First-principles data

We ran r2SCAN meta-GGA on Au₂Pd₉Y (P4/mmm) and found that its reflectance (450 nm) is 54 %, its reflectance (550 nm) is 55 %, its reflectance (633 nm) is 62 % and its reflectance (650 nm) is 64 %. When Cu₄Si₂Y (Cmmm) is calculated with r2SCAN meta-GGA, the reflectance (450 nm) is 45 %, the reflectance (550 nm) is 45 %, the reflectance (633 nm) is 53 % and the reflectance (650 nm) is 54 %. We ran r2SCAN meta-GGA on MgRh₂Si₂Y (P-3m1) and found that its reflectance (450 nm) is 42 %, its reflectance (550 nm) is 52 %, its reflectance (633 nm) is 43 % and its reflectance (650 nm) is 44 %. When BiS₂Zr (R-3m) is calculated with r2SCAN meta-GGA, the reflectance (450 nm) is 42 %, the reflectance (550 nm) is 33 %, the reflectance (633 nm) is 36 % and the reflectance (650 nm) is 41 %.